DFT results

According to DFT (LDA), MnFe [P4/nmm] (+0.75% biaxial strain in the (001) plane) has an average DOS within approximately ±0.2 eV of the Fermi level of 1.479 states/eV per atom, a ⟨vF⟩ of 1.827 10⁵ m/s, a spin polarization around the Fermi energy of 44.38 % and a highest spin magnetic moment among all atomic sites of 2.062 μB.

According to DFT-PBE, WMoO5 [#38] has an average DOS within approximately ±0.2 eV of the Fermi level of 0.309 states/eV per atom.